PET-OMAD-S (machine-learned potential) predicts that WC-type ZrTe has an elastic constant C44 of 103.3 GPa, a Poisson's ratio (Hill average) of 0.235, a longitudinal speed of sound in a polycrystal of 4.886 km/s, a transverse speed of sound in a polycrystal of 2.877 km/s and an elastic Debye temperature of 331.9 K.
AM05 predicts that Mn3Fe2IrSi6 [C2/m] (remark: doubtful: it includes the strain energy of another functional's geometry) has a formation energy of -0.62 eV per atom.
DFT (r2SCAN) predicts that HfCsCl₃ [P6₃/mmc] has a density of 4.875 g/cm³, a mean distance to the nearest neighbour of 2.805 Å, a lattice constant a of 7.701 Å, a lattice constant c of 5.542 Å and a mean distance from the Cl site to its 2 nearest neighbours of 2.618 Å.
MS-B86bl gives Cd₃Ir₂Sc₃ [P-62m] a density of states within about 0.2 eV of the Fermi level of 0.644 states/eV per atom.